Calculated properties

We ran LAK ΔSCF on r²SCAN geometries on an In atom (neighbours O at 2.09, 2.12, 2.14 and 2.20 Å; H at 1.85 Å; nearest metal Zn at 2.97 Å; 1.85 Å from the defect) at an O vacancy holding one H (charge +1; as H on metal; the missing O was bonded to 1 In, 1 Ga and 2 Zn; nearest metals Zn at 1.6 Å, In at 2.0 Å, Ga at 2.5 Å, Zn at 3.1 Å and Zn at 3.3 Å) in amorphous mixed oxide of indium, gallium and zinc in the atomic proportions 1:1:2 (remark: not checked against measurements; a learned potential made the glass; includes a lasting rearrangement of the glass; without the cell's charged background, about 0.2 eV higher per unit of positive charge) and found that its In 3d chemical shift in binding energy, referenced to the average of all In sites in the defect-free film is 0.01 eV. When a Pd_Ga center in gallium nitride (total magnetic moment 2 μB for q = +1 and 3 μB for q = 0) is calculated with HISS, the generalized coordinate change ΔQ, charge states +1/0 is 1.30 amu^½ Å and the max. atomic displacement, +1/0 is 0.16 Å. We ran r²SCAN on PBEsol geometries on randomly placed Si atoms on Ru sites in ruthenium (space group P6₃/mmc) (3.1 for every 100 atomic sites of the perfect crystal) and found that its approximate Ru share of the projected DOS at the Fermi level is 100 % and its approximate Si share of the projected DOS at the Fermi level is 0.0 %. We ran a mean-field microkinetic model on rev-vdW-DF2 (worse than guessing on published processes) on thermal ALD of RuAl on Al-terminated RuAl(100) from Ru(C6H6)(chd), then Al(CH3)3 (doses: 10 Pa for 2 s then 100 Pa for 10 s, with 5 s purges, chd: 1,3-cyclohexadiene) (remark: this model missed its lab check; growth from the precursor alone may be false; the model has no sink for the precursor's carbon, so any that stays limits growth; no growth of RuAl, with solid C favoured; that may be false, as this functional puts deposition too far uphill; not yet steady) and found that its net growth per cycle (GPC) of Al at 200 °C is 0.013 atoms/nm², its net growth per cycle (GPC) of Ru at 200 °C is 0.00 atoms/nm², its net growth per cycle (GPC) of Al at 300 °C is 0.040 atoms/nm² and its net growth per cycle (GPC) of Ru at 300 °C is 0.00 atoms/nm². When the etch step *AlF2 + *F → AlF3(g) (the Al is an adatom, and takes F from the terrace) on NiAl(110) bearing 1.1 F per nm² on the terrace (0.92 nm² surface cell) is calculated with r²SCAN+rVV10 (remark: not checked against measurements), the E_des of the gaseous product is 1.49 eV and the product desorption energy from the most stable adsorption geometry found is 2.18 eV. We ran r²SCAN-D4/SMD//B3LYP-D4 on the Ge-H cleavage reaction between F⁻(aq) and the Ge(SiH₃)₂F-H cluster model of SiGe (3 extra explicit H2O, [etchant] = 1 M, associative pathway) (remark: this method missed its lab check; the change with temperature is unreliable; ωB97M-V's barriers for Ge and SiGe are far above those from measured etch rates) and found that its log10 of the Eyring rate constant per bond (s⁻¹) at 80 °C and 1 M etchant is -7.5. When the reaction SiH2OC(CH3)(CHC(CH3)(O))* → acac* + SiH2* on Sc/Si-terminated ScSi(010) (axes c < a < b) (acac: acetylacetonate) is calculated with harmonic transition-state theory on optB88-vdW//rev-vdW-DF2 (remark: the same calculation in rev-vdW-DF2 missed its lab check on barriers; the program warned about an electronic state), the log10(k1/s⁻¹), forward step, T = 200 °C is 9.1, the log10(k1/s⁻¹), forward step, T = 300 °C is 9.8, the log10(k1/s⁻¹), forward step, T = 400 °C is 10.3 and the base-10 logarithm of the per-site reverse rate constant in s⁻¹ at 300 °C and unit coverages is 5.3. We ran rev-vdW-DF2 on the surface reaction HCO_ads → CO_ads + H_ads on TiN(100), N/Ti termination (remark: not checked against measurements) and found that its ΔrE for separately adsorbed species is 0.37 eV. We ran PBE0-D3(BJ) on gaseous ZrCp(OH)3 and found that its μ is 2.66 D, its E(HOMO) is -7.26 eV, its calculated E_gap (HOMO-LUMO) is 6.92 eV, its ZPVE is 318.9 kJ/mol, its entropy at 298 K and standard pressure is 460 J/(mol K) and its harmonic frequency of the strongest IR band is 4008 cm⁻¹. Experimentally, Hf2Si (I4/mcm) has a = 6.48, c = 5.21 Å (tetragonal). We ran r²SCAN on Hf2Si (space group I4/mcm) and found that its lattice parameter a is 6.5574 Å and its lattice constant c is 5.1709 Å. We ran ωB97M-V/SMD//B3LYP-D4 with no outer waters on the aqueous complexation reaction [Co(H₂O)₆]3+ + C₆H₅N₃ = [Co(C₆H₅N₃)(H₂O)₅]3+ + H₂O (ligand, in any protonation state: benzotriazole) (remark: this method missed its lab check; the method's mean absolute error on like measurements is 8.1 log units) and found that its decadic logarithm of the complexation constant at 25 °C is 5.5 and its standard Gibbs energy of reaction (ΔrG°) at 25 °C is -31.2 kJ/mol. We ran CCSD(T)//ωB97X-D3(BJ) on the gas-phase dissociation BH2(NMe2) → BH(NMe2) + H (remark: not checked against measurements) and found that its BDE(0 K) is 4.53 eV. We ran B2GP-PLYP-D3(BJ)//ωB97X-D3(BJ) on the gas-phase bond fission of AsHF₂ yielding AsF₂ + H (remark: not checked against measurements) and found that its BDE(0 K) is 2.76 eV. When gaseous ZrCl3(StBu) (name: (tert-butanethiolato)trichlorozirconium) is calculated with binary-encounter-Bethe (BEB) theory on Hartree-Fock orbitals with an ωB97M-V threshold (remark: not checked against measurements; Hartree-Fock's electronic state may differ from DFT's), the maximum total electron-impact ionization cross section is 25.9 Å² and the energy of the electron-impact ionisation cross-section maximum is 72 eV. When the gas-phase ion-pair formation e⁻ + SbMe2(SMe) → SbMe(SMe)⁺ + CH3⁻ + e⁻ is calculated with ωB97M-V//ωB97X-D3(BJ) (remark: not checked against measurements), the thermochemical threshold at 0 K is 9.38 eV. We ran r²SCAN with HSE06 band edges on interstitial As in GeSi3 (space group P-4m2) (an ordered alloy) (remark: a lower state may be missing; a charge may not be stable; this method missed its lab check) and found that its transition level ε(+1/0) measured from the VBM is 0.45 eV, its donor ionization energy (+1/0) is 0.48 eV, its acceptor ionization energy (0/-1) is 0.60 eV and its transition level ε(0/-1) measured down from the CBM is 0.32 eV. We ran ωB97M(2)//PBE0-D3(BJ) on the gas-phase reaction Nb(OtBu)5 + H2O → Nb(OH)(OtBu)4 + tBuOH (remark: not checked against measurements; the saddle lies below the separated products; the reactants first form a complex; the barrier from the reactants' complex may be much higher) and found that its single-step enthalpy of the transition state relative to separated reactants at 298 K is -19.9 kJ/mol. We ran binary-encounter-Bethe (BEB) theory on Hartree-Fock orbitals with an ωB97M-V threshold on gaseous Se(vinyl) (name: vinylselenium) (remark: not checked against measurements) and found that its maximum total electron-impact ionization cross section is 8.89 Å² and its energy of the electron-impact ionisation cross-section maximum is 64 eV. We ran HSE06 on Al_Hf–V_O in ordered Hf₀.₅Zr₀.₅O₂ (space group Pc) (polar orthorhombic phase, Hf and Zr in alternate (001) planes, charge 0, spin 1/2, on the O site with 2 Hf and 2 Zr at a mean 2.19 Å, about C1 symmetry, nucleus: Zr with 6 O at 2.03 to 2.26 Å, 3.52 Å from the atom with the most spin) (remark: hardly checked against measurements for such a metal; much of the isotropic part may be the PAW potential's error; the isotropic part is numerically unsure by about 3 MHz; the orbital term is left out, and may be large; the isotropic part lacks core polarization) and found that its ⁹¹Zr principal hyperfine coupling constant of smallest magnitude is -42.5 MHz, its ⁹¹Zr hyperfine interaction tensor eigenvalue of second-largest magnitude is -51.9 MHz and its ⁹¹Zr principal hyperfine coupling constant of largest magnitude is -85.9 MHz. When the reaction O-H* + HfCl4 → O-HfCl3* + HCl at a full inhibitor layer of 3-hexyne (bound by hexyne + H* → C6H11*; 2.7 per nm²) on OH-terminated amorphous TiO₂ (4.1 OH nm⁻²) (surface cell area 1.46 nm², p = 10 Pa) is calculated with transition-state theory on rev-vdW-DF2//r²SCAN+rVV10 (remark: not checked against measurements; one patch of a glass that a learned potential made; the rate leaves out the wait in a deeper state, so may be far too fast; the separated products may be too high; with estimated vibrations), the Arrhenius activation energy for desorption of the gaseous product at 250 °C is 0.44 eV and the log10[k_des(product) (s⁻¹)] at 250 °C is 11.6. We ran PBEsol + Boltzmann transport with a constant relaxation time on C₄OsSc₃ (space group Immm) (structure optimized with r2SCAN, axes chosen so that c > b > a) (remark: the same calculation in r2SCAN missed its lab check on Hall coefficients for a constant mean free path; the mean Hall coefficient's sign depends on the scattering that is assumed; so anisotropic that a polycrystal's value can lie far from the mean) and found that its initial slope dρ_H/dB of the ordinary Hall resistivity for B ∥ a at 295 K (negative if electron-like) is -0.037 ×10⁻¹⁰ m³/C, its ordinary Hall coefficient for B ∥ b and ωcτ ≪ 1 at 295 K (RH < 0 for electrons) is 1.08 ×10⁻¹⁰ m³/C, its ordinary weak-field Hall coefficient at 295 K with the field along the c axis (negative for electron-like carriers) is 0.081 ×10⁻¹⁰ m³/C and its 295 K ordinary Hall coeff. (low field, avg. over directions, − for electrons, + for holes) is 0.376 ×10⁻¹⁰ m³/C. We ran PBEsol on polar orthorhombic Hf₀.₅Zr₀.₅O₂ (space group 29) with cation-site La at 6.25% and compensating O vacancies on 1.56% of the O sublattice ((111)-oriented film, ε = +2% (biaxial), one Hf₁₅Zr₁₅La₂O₆₃ special quasirandom structure, monodomain, x1 along the long cell axis, x3 along P referenced to fluorite) (remark: not checked against measurements) and found that its elastic modulus C11 is 270 GPa, its elastic modulus C22 is 333 GPa, its elastic modulus C33 is 338 GPa, its elastic modulus C23 is 107 GPa, its elastic modulus C13 is 78 GPa and its elastic modulus C12 is 96 GPa. When an O atom (bonded to 3 Ga at 1.80 to 1.96 Å) in amorphous In-Ga-Zn oxide (In:Ga:Zn = 3:2:1) (defect-free, quenched sample 2) is calculated with LAK on r²SCAN geometries (remark: such values missed their lab check; a learned potential made the glass), the ¹⁷O quadrupolar coupling constant C_Q is 4.27 MHz. When Mo((CH3)3CN)2 adsorbed on Si-terminated hexagonal MoSi2(10-11) is calculated with optB88-vdW//rev-vdW-DF2 (remark: the same calculation in rev-vdW-DF2 missed its lab check), the energy of formation from Mo(s), CH₄(g), NH₃(g) and H₂(g) is 4.17 eV. When an isolated pair of neutral N and Zn atoms (lowest electronic state found, relative to the separate atoms) is calculated with scalar-relativistic Hartree-Fock (remark: not checked against measurements), the E_int at R = 1.5 Å is 3.750 eV, the E_int at R = 1.6 Å is 2.299 eV, the E_int at R = 1.8 Å is 0.980 eV and the E_int at R = 2 Å is 0.633 eV. We ran ωB97X-D3(BJ) on gaseous IrOI (name: iodooxoiridium) (remark: a ground state's spin is unsure) and found that its harmonic frequency 1 of 3 (lowest to highest) is 104 cm⁻¹, its harmonic frequency 2 of 3 (lowest to highest) is 235 cm⁻¹ and its harmonic frequency 3 of 3 (lowest to highest) is 1043 cm⁻¹. When an In atom (bonded to 6 O at 2.08 to 2.24 Å) in amorphous In-Ga oxide (In:Ga = 3:1) (defect-free, quenched sample 3) is calculated with r²SCAN with semicore states (remark: such values missed their lab check, which had only other elements; a learned potential made the glass), the QCC C_Q for In-115 is -199 MHz. We ran HISS on V_Ge–Hᵢ in germanium (total magnetic moment 1 μB for q = -2 and 0 μB for q = -3) (remark: such values missed their lab check) and found that its vertical emission energy for radiative electron capture at charge state -2 is 0.08 eV, its vertical absorption energy for exciting an electron from the defect at charge -3 to the conduction band is 0.36 eV, its vertical emission energy for radiative hole capture at charge state -3 is 0.71 eV and its E_abs for hole photoemission to the valence band from q = -2 (vertical) is 0.99 eV. We ran r²SCAN+rVV10 on a free-standing θ-Al₂O₃(001) slab (C2/m) with 5 cation layers (indexing cell: 11.8 × 2.9 × 5.6 Å, adsorbates: none) (remark: not checked against measurements) and found that its mean cation–O bond length for 2-coordinate O on the lower-vacuum-level side is 1.73 Å, its average net charge from Bader partitioning for oxygen bonded to 2 cations at the surface with the lower vacuum energy level is -1.61 e, its mean cation–O bond length for 3-coordinate O on the lower-vacuum-level side is 1.86 Å and its average net charge from Bader partitioning for oxygen bonded to 3 cations at the surface with the lower vacuum energy level is -1.67 e. We ran r²SCAN-D4//ωB97X-D3(BJ) on gaseous HfFCl3 (name: trichlorofluorohafnium) (remark: not checked against measurements) and found that its VIE is 11.35 eV, its IP_ad is 11.29 eV, its EA_v is 0.27 eV, its electron affinity (adiabatic) is 0.99 eV and its E(neutral) − E(anion) at the anion's equilibrium geometry is 2.38 eV. When the gas-phase reaction PMe2(vinyl) → PMe2 + vinyl is calculated with ωB97M(2)//PBE0-D3(BJ) (remark: not checked against measurements), the bond dissociation enthalpy (BDE) at 298 K is 353.2 kJ/mol. We ran r²SCAN-D4//ωB97X-D3(BJ) on the gas-phase dissociative electron attachment e⁻ + Ti(OMe)4(OH2) → Ti(OMe)3(OH2) + OCH3⁻ (remark: not checked against measurements) and found that its thermochemical threshold at 0 K is 2.67 eV.